CsYOS [Pmm2] by MACE-MPA-0 (machine-learned potential) => Hill shear modulus 7.46 GPa, isotropic Young's modulus in the Voigt–Reuss–Hill (VRH) scheme 21.04 GPa